DFT results

Tl₃CaCdTa₃O₁₄(010) surface in C2/c / r²SCAN (remark: a learned potential puts a cut that couldn't be used 0.20 J/m² lower) / semilocal ionisation energy: 6.94 eV / semilocal electron affinity: 5.10 eV
Ba₂₄IrSb₇(BO₃)₈ in P3̄m1 / HSEsol / net magnetic moment: 0.00 μB/atom
CaY₇Si₈Te₂₄ in R3 / r2SCAN+rVV10 / volume: 33.6 Å³/atom
La₂Rh₃Si in R3̄m / r²SCAN / volume: 18.5 Å³/atom
Cs₃Cu₂Br₅ in Pnma / r2SCAN+rVV10 / theoretical band gap: 2.68 eV
RbMoS₂ in P2₁/m / r2SCANh / net magnetic moment: 0.00 μB/atom
CuGaO₂ (copper gallium oxide) in P4̄m2 / r²SCAN / formation energy: -1.31 eV/atom
K3Y4Te8 in C2/m / r2SCAN+rVV10 / largest atomic moment: 0.21 μB / magnetisation: 0.00 T / lead of parallel spins over the best other order: -14.4 meV per magnetic atom
Cu2HgSiTe2Se2 in C2 / HSE / theoretical least direct gap: 0.84 eV
BaO₃ in P4̄2₁m / r2SCAN+rVV10 / bulk modulus: 76 GPa
Hf₅Ru₈In₅(100) surface in Cmmm, slab: large / RPBE / adsorption energy of CO by RPBE: -0.01 eV
Ba₅Zr₄O₁₂ in I4/mmm / r²SCAN / formation energy: -3.37 eV/atom
Cs2Sr4Te5 in P-3m1 / r2SCAN+rVV10 / theoretical band gap: 1.84 eV
EuAg₇ZnIn₇Te₁₂Se₄ in P1 / r2SCANh / density: 5.80 g/cm³ / energy above competing phases: 77 meV/atom
Hg3Mo8Se16 in P-3m1 / r2SCAN+rVV10 / formation energy: -0.65 eV/atom
Na2CdGeO4 in I-42m, face: (0 0 1) / a learned potential, on slabs that it relaxed and DFT didn't / mean surface energy of the equilibrium shape, from slabs that a learned potential relaxed and DFT didn't: 0.90 J/m² / share of the equilibrium shape on its main form of face, from slabs that a learned potential relaxed and DFT didn't: 46 % / flatness of the equilibrium shape, from slabs that a learned potential relaxed and DFT didn't: 1 / elongation of the equilibrium shape, from slabs that a learned potential relaxed and DFT didn't: 1.12 / sphericity of the equilibrium shape, from slabs that a learned potential relaxed and DFT didn't: 0.90 / share of the equilibrium shape on {001}, from slabs that a learned potential relaxed and DFT didn't: 12 %
scheelite-type YAsO4 in I41/a / derived from a search for surface states (r2SCAN) / share of the crystal's semilocal gap that the face keeps: 96 %
HfInB in P3̄m1 / r²SCAN / net magnetic moment: 0.00 μB/atom
olivine-type CaYGaO4 in Pnma / r²SCAN / density: 4.43 g/cm³ / energy above competing phases: -16 meV/atom / cohesive energy: 6.02 eV/atom
AlB2-type zirconium diboride / r²SCAN / density: 6.07 g/cm³ / energy above competing phases: -279 meV/atom / cohesive energy: 7.09 eV/atom / states at Fermi level: 0.09 per eV per atom; vs experiment: density = 6.09 g/cm³ (AlB2 type, X-ray density), cohesive energy = 7.11 eV per atom (hexagonal, atomization energy from thermochemical data at 298 K)
La3Ga3Mo2O12 in Ia-3d / r²SCAN / formation energy: -2.67 eV/atom
MgCd4O5 in I4/m / DD-RSH-CAM with spin-orbit coupling / theoretical band gap: 2.05 eV
Cu₃In₃SnBi₂ in P3m1 / r²SCAN / net magnetic moment: 0.00 μB/atom
ordered Sb₂Se₂.₆₂₅S₀.₃₇₅ in P1̄ / r2SCAN+rVV10 / volume: 27.6 Å³/atom
NaInGeO4 in Pnma / r²SCAN / density: 5.12 g/cm³ / energy above competing phases: -18 meV/atom / cohesive energy: 4.60 eV/atom
ZrPtAu in P4̄m2 / r²SCAN / formation energy: -0.95 eV/atom
TiV₂C in Cmcm / r²SCAN / volume: 11.4 Å³/atom
Mn₂FeRh₂Pd₂Pb(001) surface in Pmmn / r²SCAN / surface energy: 0.73 J/m2
BaCoO₂ in P3₁21 / r2SCAN+U / density: 5.63 g/cm³ / energy above competing phases: -2 meV/atom
ScW3B4 in Amm2, (104) surface / GGA-PBEsol / surface energy: 3.47 J/m2
Ga₂SiSe₅ in C222₁ / r2SCAN+rVV10 / formation energy: -0.56 eV/atom
Mg2Zn3TeS4 in P1 / HSE / theoretical least direct gap: 3.33 eV / theoretical band gap with spin-orbit coupling: 3.20 eV